r2SCAN+rVV10 gives the β-Si₃N₄(0001) surface with initial F and NH coverages of 6.0 and 6.0 nm⁻², respectively, after uptake of 5.3 HF per nm² (1.50 nm² cell) (remark: a rebuilt layer, which a real surface needn't reach) an average Bader charge, before surface modification, on surface Si atoms that receive 1 added F of 3.22 e, an average Bader charge on surface Si atoms with 1 added F, after surface modification of 3.26 e, a mean interatomic distance, prior to modification, along the Si–N back bonds that stay intact, for surface Si binding 1 added F of 1.737 Å and a mean bond distance from surface Si carrying 1 added F to its back-bonded N neighbors, intact bonds, after modification of 1.718 Å. harmonic transition-state theory on optB88-vdW//rev-vdW-DF2 gives the reaction SiC* → C* + Si* on Si-terminated tetragonal MoSi2(112) (remark: the same calculation in rev-vdW-DF2 missed its lab check on barriers; the surface itself rearranges) a lg(k_fwd/s⁻¹) at 200 °C of 0.9, a lg(k_fwd/s⁻¹) at 300 °C of 3.0, a lg(k_fwd/s⁻¹) at 400 °C of 4.5 and a 300 °C reverse rate constant per site at unit coverages, log10(k/s⁻¹) of 9.8. r2SCAN meta-GGA predicts that fluorine at an interstitial site in α-quartz silica [No. 154] (charge -1, C1 symmetry) has a F–Si bond length at the defect of 1.714 Å and a total spin magnetic moment of 0 Bohr magnetons. harmonic transition-state theory on optB88-vdW//rev-vdW-DF2 gives the reaction chd* → cyclo[CH2CHCHCHCHCH]* + H* on Ir(111) precovered with 11.6 F per nm² (1.03 nm² cell, chd: 1,3-cyclohexadiene) (remark: the same calculation in rev-vdW-DF2 missed its lab check on clean surfaces' barriers; may be too fast, as any rise to the separated fragments isn't counted) a lg(k_fwd/s⁻¹) at 200 °C of 8.7, a lg(k_fwd/s⁻¹) at 300 °C of 9.5 and a lg(k_fwd/s⁻¹) at 400 °C of 10.0. r2SCAN meta-GGA predicts that one N atom replacing one O atom in a-InGaZnO₄ cooled at a rate of 3 K ps⁻¹ (charge -1, as a nitride ion, with N bonded to Ga at 1.82 Å, Zn at 1.87 Å, In at 2.02 Å) (remark: a learned potential made the glass; in a larger cell the conduction band may take its electrons) has a harmonic wavenumber of the highest localised defect vibration (host immobilised) of 751 1/cm and a Bader charge on that N atom of -1.51 e. harmonic transition-state theory on optB88-vdW//rev-vdW-DF2 predicts that the reaction CH2OH* → CH2* + OH* on Si/Ti-terminated C54-TiSi2(131) (axes a < b < c) (remark: the same calculation in rev-vdW-DF2 missed its lab check on barriers) has a lg(k_fwd/s⁻¹) at 200 °C of 9.4, a lg(k_fwd/s⁻¹) at 300 °C of 10.0, a lg(k_fwd/s⁻¹) at 400 °C of 10.5 and a 300 °C reverse rate constant per site at unit coverages, log10(k/s⁻¹) of -6.1. r2SCAN meta-GGA predicts that a Zn atom (bonded to 4 O; 3.79 Å from the defect) at an O vacancy (charge 0; the missing O was bonded to 4 Zn; nearest metals Zn at 1.6 Å, Zn at 1.7 Å, Zn at 1.8 Å, Zn at 1.9 Å and Zn at 2.7 Å) in a-In–Ga–Zn–O with cation ratio In:Ga:Zn = 1:3:6 (remark: not checked against measurements; a learned potential made the glass; with the core hole its sign may differ) has a Zn 1s BE shift (initial state only) vs. mean Zn BE of the defect-free film of 0.09 eV and a defect-induced initial-state shift in the Zn 1s binding energy of the same atom of 0.07 eV. a mean-field microkinetic model on RPBE//rev-vdW-DF2 (worse than guessing on published processes) predicts that thermal atomic layer deposition of CoSi from CoCl₂, followed by Si₂Cl₆ and then H₂, on the mixed Co/Si-terminated CoSi(100) surface (doses: 10 Pa for 2 s then 100 Pa for 10 s then 100 Pa for 10 s, with 5 s purges) (remark: this model missed its lab check; growth from the precursor alone may be false; some by-products' volatility is assumed; self-limited growth, off the film's composition; not yet steady) has a net areal density of Co atoms added per cycle at 100 °C of 0.17 atoms/nm² and a net areal density of Si atoms added per cycle at 100 °C of -0.0069 atoms/nm². harmonic transition-state theory on optB88-vdW//rev-vdW-DF2 gives the surface reaction PH_ad → H_ad + P_ad on the Ni termination of δ-Ni₂Si(100) (unit cell with b < a < c) (remark: the same calculation in rev-vdW-DF2 missed its lab check on barriers; the surface itself rearranges) a 300 °C reverse rate constant per site at unit coverages, log10(k/s⁻¹) of 9.2. rev-vdW-DF2//r2SCAN+rVV10 predicts that BF₃ adsorbed on OH-terminated amorphous HfO₂ (6.7 OH nm⁻²) (coverage 0.84 per nm², intact) (remark: not checked against measurements; one small patch, and a learned potential made the glass; a bond of the surface opens) has an E_ads (negative for stable adsorption) of -1.72 eV. HISS gives a selenium-on-oxygen substitution in α-alumina (net spin 0 μB at charge +4 and 1 μB at charge +3) (remark: it has rearranged away from the named sites; one charge is never the lowest (negative U); an unsure charge correction) a ΔQ (+4/+3) of 3.13 amu^½ Å and a largest single-atom relaxation between charge states +4 and +3 of 0.30 Å. scalar-relativistic LDA predicts that the Cr–Cr pair (neutral atoms, isolated) (lowest electronic state found, head-on collision, by centre-of-mass energy) (remark: not checked against measurements) has a r_min at 1 eV of 1.310 Å, a r_min at 3 eV of 1.270 Å, a r_min at 10 eV of 1.183 Å, a r_min at 30 eV of 1.053 Å, a r_min at 100 eV of 0.863 Å and a r_min at 300 eV of 0.684 Å.